According to DFT-r2SCAN, the cesium silver calcium fluoride CsAg2Ca2F7 (space group I4/mmm, no. 139) has a cesium electric field gradient (V_zz) of -3.21 ×10²¹ V/m², a η_Q(Cs) of 0.00, an abs(C_Q) for Cs of 0.266 MHz, a highest Cs NQR frequency of 0.057 MHz, a silver electric field gradient (V_zz) of 4.58 ×10²¹ V/m² and a η_Q(Ag) of 0.00.

According to r2SCAN+U, the lithium manganese fluoride Li2MnF4 (space group P4322, no. 95) has a VB effective density of states at 300 K of 1.3e+21 cm^-3 and a splitting between the top valence band and the next same-spin band of 0.00 eV.

At the r2SCAN + spin-orbit coupling level, copper antimony ditelluride (space group Pnma, no. 62) shows a valence-band spin splitting of 0.00 meV, a valence-band linear Rashba/Dresselhaus spin-splitting coefficient of 0.00 eV Å, a CB spin splitting of 0.00 meV and a coefficient α of the linear-in-k spin splitting in the conduction band of 0.00 eV Å.

According to DFT-r2SCAN, the lanthanum platinum gallium silicide LaPtGa2Si (space group I4mm, no. 107) has a volume of 19.5 A^3/atom.

According to r2SCAN+rVV10, beta-mercurous molybdate (space group P21/c, no. 14) has a ΔE_f of -1.38 eV atom⁻¹.

According to r2SCAN+rVV10, Sr12As6N (space group R-3, no. 148) has a 4s-projected electron count per As site in the occupied bands of 1.8, a DOS-weighted average of E − E_F over occupied As 4s states of -10.38 eV, a 4p-projected electron count per As site in the occupied bands of 4.9, a DOS-weighted average of E − E_F over occupied As 4p states of -2.32 eV, a 2p-projected electron count per N site in the occupied bands of 4.9 and a DOS-weighted average of E − E_F over occupied N 2p states of -2.32 eV.

At the DFT-r2SCAN level, Ba2BiGaO6 (space group Fm-3m) shows an ε_2 at 3 eV excluding the intraband (Drude) term of 1.9 and an ε_2 at 5 eV excluding the intraband (Drude) term of 1.5.

According to r2SCAN+rVV10, C6H5ClN2O (space group P21/c, no. 14) has a ⟨q_Bader⟩(C) of 0.47 e, a ⟨q_Bader⟩(H) of 0.26 e, a ⟨q_Bader⟩(O) of -1.24 e, a ⟨q_Bader⟩(N) of -1.33 e and a ⟨q_Bader⟩(Cl) of -0.22 e.

According to DFT-r2SCAN, spinel MgRh2O4 (space group Fd-3m, no. 227) has an energy separation between the two highest valence bands of 0.00 eV.

According to DFT-r2SCAN, Rh8Ir intermetallic (space group I4/mmm, no. 139) has a volume of 13.8 A^3/atom.

According to DFT-r2SCAN, Ba3In2GeSi (space group Imm2, no. 44) has a D(E_F) of 0.37 per eV per atom.

According to r2SCAN+U, ZnCoCm2O6 (space group R-3, no. 148) has a ΔE_f of -2.45 eV atom⁻¹.

At the DFT-r2SCAN level, the barium nickel antimonide BaNi3Sb2 (space group C2/m, no. 12) shows a CIELAB lightness of 69, a color coordinate a* of 3, a CIE 1976 b* coordinate of 6 and a C* (CIELAB color) of 6.

At the r2SCAN+rVV10 level, the potassium silver tin chloride K3Ag2SnCl9 (space group P-3m1, no. 164) shows a volume of 27.5 A^3/atom.

At the DFT-r2SCAN level, Ba2B5O9(OH) (space group P21/c, no. 14) shows a m_h* (∥ b) of 15 m_e, a hole effective mass at 6° from the c axis of 20 m_e and an effective hole mass along a direction tilted 6° from the normal to the b–c plane of 24 m_e.

According to r2SCAN+U, VO2 (space group P4/ncc) has a basal-plane hole effective mass of 7.3 m_e and a hole effective mass along c of 1.5 m_e.